First-principles data

| compound | case | method | remark | log10 of the backward rate constant in s⁻¹ (300 °C, per site at unit coverages) |
|---|---|---|---|---|
| CH₃CH₂I* dissociation to CH₃CHI* + H* on CH₂CHCH₂/Rh(111) with 3.0 CH₂CHCH₂ species/nm² | surface cell area 1.01 nm² | harmonic transition-state theory on optB88-vdW//rev-vdW-DF2 | the same calculation in rev-vdW-DF2 missed its lab check on clean surfaces' barriers; the layer rearranges into a higher form than its reference, and a lower one may exist; an adsorbed state may be short-lived; the barrier may be too high, as the path starts above the reactants' lowest state | 8.7 |
| reaction Ir(cod)(Cp)* + H* → Ir(cod)* + CpH* on Ir(211) | cod: 1,5-cyclooctadiene | harmonic transition-state theory on RPBE//rev-vdW-DF2 | the saddle is only one stage's, and another may be higher; the barrier may be far too high, as the path may not begin at the reactant's lowest pose; DFT didn't follow the whole path | -26.5 |